{"formula": "SnO2 glass", "case": "reaction Sn-O + NH3 → Sn-NH2 + H-O of one molecule with one Sn-O bond, single 2.05 Å bond screened for a low-energy TS, first shell of attacked Sn: 5 O, of leaving O: 3 Sn at 106° and 126° to the bond, molecule at the site but not yet reacted", "xc": "r²SCAN+rVV10", "remark": "a learned potential made the glass; other bonds change too", "leaving-group distance d(Sn–O_lg) at the attacked Sn [Å]": 2.11, "interatomic distance from the attacked Sn center to the N of the reacting molecule [Å]": 2.78, "N(molecule)–H(transferred) distance [Å]": 1.04, "separation between the departing oxygen and the hydrogen being transferred [Å]": 1.67}